Formula  Space group  System  Method  Remark  Result
ScHBrI  R3m, #160  -  rev-vdW-DF2  -  calculated band gap 2.15 eV
Na$_2$HgS$_2$  I4/mmm, #139  -  HSE06  -  calculated smallest direct gap 2.860 eV
Zr$_2$RuSi$_2$  Immm, #71  +0.5% uniaxial strain along [001]  HSE06  -  volume 16.6 Å³ per atom
SiS  Cmc2$_1$, #36  -  r2SCAN+D3(BJ)  without LO-TO splitting  highest zone-center phonon 600 cm⁻¹